Within r2SCAN, AlBAsSb (R3m) (+0.75% biaxial strain in the (0001) plane) is found to have a strain normal to the (0001) plane of -0.337 %. A sheet of Nb2CO2 was studied in WC, where its calculated band gap equals 0.0 eV. Within PBE, tetragonal lanthanum copper oxyselenide (P4/nmm, No. 129) (on the lattice of LaCuOTe) is found to have a mean distance to the nearest neighbour of 2.514 Å and a mean distance from the Se site to its 4 nearest neighbours of 2.601 Å. Within PBEsol, ErSi2 (P6/mmm) (-3% biaxial strain in the (0001) plane, other dimensions held) (remark: doubtful) is found to have a density of states within about 0.2 eV of the Fermi level of 3.236 states/eV per atom, a mean Fermi velocity of 0.560 10⁵ m/s, a spin polarisation near the Fermi level of -92.01 % and an energy relative to the unstrained cell of 23.41 meV/atom. Within PBE+SOC, a sheet of SnS is found to have an electron affinity of 3.2 eV. Within PBEsol, Cs6AuCuO2 (P-6m2) (-0.5% biaxial strain in the (0001) plane) (remark: doubtful) is found to have a lattice constant c of 6.956 Å and a strain normal to the (0001) plane of -0.112 %. cubic Al₄ZnMgO₈ (F4̄3m, No. 216) was studied in SevenNet-0 (machine-learned potential), where its longitudinal speed of sound in a polycrystal equals 8.693 km/s, its transverse speed of sound in a polycrystal equals 4.734 km/s and its elastic Debye temperature equals 736.0 K. Within PBE, cubic Au₃NaS₂ (Fd3̄m, No. 227) is found to have an electron effective mass of 0.14 m_e. tetragonal PbHfBa₂O₆ (P4/mmm, No. 123) (+0.75% biaxial strain in the (001) plane) was studied in SCAN (remark: doubtful), where its hole mass (harmonic mean over directions) equals 1.560 m_e. Within rSCAN, cubic Co₄NbTa (F4̄3m, No. 216) (no spin) (remark: doubtful: it includes the strain energy of another functional's geometry) is found to have an energy relative to the ferromagnetic start of 58.79 meV per Co atom. Within PBEsol, tetragonal Ga₂PSb (P4̄m2, No. 115) (on the lattice of Ga2AsSb) is found to have a bulk modulus of 48 GPa. Within PET-MAD-S 1.6 (machine-learned potential), trigonal Al₂Ta₅TiC₄ (P3m1, No. 156) (-0.8% uniaxial strain along [11-20]) is found to have an energy relative to the unstrained cell of 0.691 meV/atom and a uniaxial stress, positive in tension of -1.993 GPa. tetragonal platinum dibismuthide (I4/mmm, No. 139) (+2% biaxial strain in the (001) plane) was studied in PBE+D3(BJ), where its density of states within about 0.2 eV of the Fermi level equals 0.451 states/eV per atom and its mean in-plane stress, positive in tension equals 1.933 GPa. orthorhombic CSi₄ (Imma, No. 74) was studied in PBE, where its volume equals 16 Å³/atom. epsilon-titanium hydride was studied in PBEsol, where its density of states within about 0.2 eV of the Fermi level equals 0.422 states/eV per atom. monoclinic Zn₃MgO₄ (Cm, No. 8) (+4.5% biaxial strain in the (001) plane, other dimensions held) was studied in CHGNet 0.3.0+D3(BJ) (machine-learned potential), where its energy relative to the unstrained cell equals 37.23 meV/atom and its mean in-plane stress, positive in tension equals 10.42 GPa.